Calculated properties

Q: What does GGA-PBEsol give for TiNbCr2N4 (#25) (4.5 GPa)?
A: The density of electronic states g(E) within roughly 0.2 eV on either side of the Fermi level is 0.354 states/eV per atom, the spin polarization near EF is -39.16 % and the maximum site-projected spin moment is 1.998 Bohr magnetons.

Q: What does r2SCAN+D3(BJ) give for C3H3BrN2S3 (#11) (remark: doubtful)?
A: The electron effective mass is 3.57 m_0.